Simulation summary

Q: What does HSE06 give for the complex formed by Zn incorporated on the Al sublattice and Zn incorporated on the Al sublattice in corundum (Al2O3) (charge +1, spin 3/2, about C1 symmetry) (remark: the ground state is unsure)?
A: The total aluminum spin population is -0.04 electrons, the total oxygen spin population is 2.76 electrons and the total zinc spin population is 0.28 electrons.

Task: estimate the PBEsol on HSE06 geometries result for the complex formed by Mg incorporated on the Al sublattice and Ti incorporated on the Al sublattice in w-AlN (charge -1, spin 1/2, about Cs symmetry).
Answer: total aluminum spin population 0.10 electrons, total magnesium spin population 0.01 electrons, total nitrogen spin population 0.11 electrons and total titanium spin population 0.79 electrons